Computed values

1. hydrolysis of the Si–C bond of SiF3-CH3 (a low-k organosilicate cluster model) in aqueous solution, 1 further explicit water, in pure water, associative path: ωB97M-V/SMD//B3LYP-D4 (remark: this method missed its lab check; the change with temperature is unreliable) Gibbs free energy barrier at 80 °C (largest rise from the reactants or any preceding minimum) 172.5 kJ/mol, log10 k (Eyring, per bond, k in s⁻¹, 80 °C, pure water) -12.6, log10 k (Eyring, per bond, k in s⁻¹, 160 °C, pure water) -9.4
2. oxidation in aqueous solution of the Si-Si bond in SiF-Si at a corner atom of a ten-silicon-atom cage capped with H, mimicking a (111) face, by H2O2 together with NH3, 3 further explicit waters, etchant at 1 mol/L, its parts already together, multistep oxidation: ωB97M-V/SMD//B3LYP-D4 (remark: this method missed its lab check; the change with temperature is unreliable) Gibbs free energy barrier at 80 °C (largest rise from the reactants or any preceding minimum) 51.2 kJ/mol, log10 of the reaction rate per bond in 1/s from the Eyring equation at 80 °C with the preassociated etchant complex at 1 M 5.3
3. the aqueous cleavage of the Si-O bond of SiH2(SiH3)-OH (a cluster model of silicon) by acid hydrolysis with H3O⁺, 3 further explicit waters, etchant at 1 mol/L, associative path: ωB97M-V/SMD//B3LYP-D4 (remark: this method missed its lab check; the change with temperature is unreliable; probably too high, as the hydronium must stay beside the bond) Gibbs free energy barrier at 80 °C (largest rise from the reactants or any preceding minimum) 57.8 kJ/mol, log₁₀(k_TST/s⁻¹) per bond (80 °C, [etchant] = 1 M) 4.3, Gibbs free energy barrier at 160 °C (largest rise from the reactants or any preceding minimum) 70.8 kJ/mol, log₁₀(k_TST/s⁻¹) per bond (160 °C, [etchant] = 1 M) 4.4
4. Si–Ge oxidation by HO2⁻(aq) in SiGe modeled as the Si(GeH3)(OH)2-GeH3 cluster, 1 further explicit water, etchant at 1 mol/L, multistep oxidation: ωB97M-V/SMD//B3LYP-D4 (remark: this method missed its lab check; the change with temperature is unreliable; with so few waters the barrier may be far off; ωB97M-V's barriers for Ge and SiGe are far above those from measured etch rates) Gibbs free energy barrier at 80 °C (largest rise from the reactants or any preceding minimum) 30.4 kJ/mol, log₁₀(k_TST/s⁻¹) per bond (80 °C, [etchant] = 1 M) 8.4
5. the aqueous cleavage of the Ga-N bond of Ga(OH)F(H2O)-NHGa(OH)2(H2O) (a cluster model of GaN) by HF with H3O⁺, 3 further explicit waters, etchant at 1 mol/L, its parts already together, a path on which the metal first binds the new group: ωB97M-V/SMD//B3LYP-D4 (remark: this method missed its lab check; the change with temperature is unreliable; the metal has fewer neighbors than in many solids, so may react far more easily than its film; the metal may hold too few waters; ωB97M-V's barriers on metals are below measured ones; forms with a further bridge, which can be much lower, were left out) Gibbs free energy barrier at 80 °C (largest rise from the reactants or any preceding minimum) 73.6 kJ/mol, log10 of the reaction rate per bond in 1/s from the Eyring equation at 80 °C with the preassociated etchant complex at 1 M 2.0
6. hydrolytic Hf–N bond scission by H2O in aqueous solution (oxidised hafnium nitride surface modelled as a Hf(OH)3-NH2 cluster), 3 further explicit waters, in pure water, hydrolysis: ωB97M-V/SMD//B3LYP-D4 (remark: this method missed its lab check; the change with temperature is unreliable; the metal has fewer neighbors than in many solids, so may react far more easily than its film; the metal may hold too few waters; ωB97M-V's barriers on metals are below measured ones) Gibbs free energy barrier at 80 °C (largest rise from the reactants or any preceding minimum) 47.2 kJ/mol, log10 k (Eyring, per bond, k in s⁻¹, 80 °C, pure water) 5.9, Gibbs free energy barrier at 160 °C (largest rise from the reactants or any preceding minimum) 48.1 kJ/mol, log10 k (Eyring, per bond, k in s⁻¹, 160 °C, pure water) 7.2
7. reaction SiH3-OH + H2O (Si–O cleavage, aq), 3 further explicit waters, in pure water, associative path: ωB97M-V/SMD//B3LYP-D4 (remark: this method missed its lab check; the change with temperature is unreliable) Gibbs free energy barrier at 80 °C (largest rise from the reactants or any preceding minimum) 103.1 kJ/mol, log10 k (Eyring, per bond, k in s⁻¹, 80 °C, pure water) -2.4, Gibbs free energy barrier at 160 °C (largest rise from the reactants or any preceding minimum) 115.9 kJ/mol, log10 k (Eyring, per bond, k in s⁻¹, 160 °C, pure water) -1.0
8. Si-O bond rupture in the Si(CH2OH)(OH)2-OSiH3 model cluster by water in aqueous solution, representing a low-k film or a silane monolayer, 3 further explicit waters, in pure water, associative path: ωB97M-V/SMD//B3LYP-D4 (remark: this method missed its lab check; the change with temperature is unreliable) Gibbs free energy barrier at 80 °C (largest rise from the reactants or any preceding minimum) 92.6 kJ/mol, log10 k (Eyring, per bond, k in s⁻¹, 80 °C, pure water) -0.8, Gibbs free energy barrier at 160 °C (largest rise from the reactants or any preceding minimum) 109.4 kJ/mol, log10 k (Eyring, per bond, k in s⁻¹, 160 °C, pure water) -0.2